At the MACE-MPA-0 (machine-learned potential) level, Al3B2P3Sb2 [#160] shows a bulk modulus of 91 GPa. According to sX-LDA, ordered Cd0.5Mg0.5S0.75Se0.25 [#25] (at p = 2 GPa) has a theoretical band gap of 2.44 eV. According to DFT (r2SCAN), Ge [#139] has a density of states within about 0.2 eV of the Fermi level of 0.440 states/eV per atom and a mean Fermi velocity of 16.59 10⁵ m/s. According to hybrid DFT (HSE06), GeMo2 [#162] has a formation energy of 0.45 eV/atom.